{"formula": "wurtzite GaN", "sg": "P63mc", "case": "cadmium–manganese complex (Cd_Ga–Mn_Ga), charge -1, spin 2, about Cs symmetry, nucleus: Ga with 4 N at 1.92 to 1.96 Å, 3.2 Å from the atom with the most spin, mean of 2 alike", "xc": "r2SCAN on HSE06 geometries", "C_Q(⁶⁹Ga) [MHz]": -4.60, "net spin within the atom's Voronoi cell [electrons]": 0.013}